Simulation summary

Within PET-MAD corrected by r2SCAN, by classical dynamics, orthorhombic sodium peroxide (#64) (element: Na, temperature: 600, vacancies: 2) (remark: the mean slope of a curved Arrhenius plot) is found to have an activation energy of Na's diffusion with 2% of its sites empty, in dynamics under a potential corrected by DFT of 0.76 eV.
Within r²SCAN, rhombohedral HfTi₂Nb₂C₄As (#166) is found to have a volume of 12.2 Å³ per atom.
Within r2SCAN+rVV10, triclinic CrW₂O₉ (#2) is found to have a shear modulus of 32 GPa and a Young's modulus of 77 GPa.
monoclinic Sr₅Cu₁₂ZrSi₆Se₂₄ (#5) was studied in r2SCANh (remark: the magnetic order is undecided), where its magnetic moment equals 0.04 μB per atom.
U4Tc7Ge6 (Im-3m) was studied in r²SCAN, where its volume equals 16.9 Å³ per atom.
Within HSE06, rhombohedral La₄Ni₃O₁₂ (#148) is found to have a calculated band gap of 1.79 eV.
orthorhombic Al₈Mo₁₁ReN₂₄ (#25) was studied in r²SCAN, where its formation energy equals -0.93 eV per atom.
cubic Pd₄Zn₃Si (#229) was studied in r²SCAN, where its density equals 9.75 g/cm³, its energy above competing phases equals 43 meV/atom, its cohesive energy equals 3.71 eV/atom and its states at Fermi level equals 0.34 per eV per atom.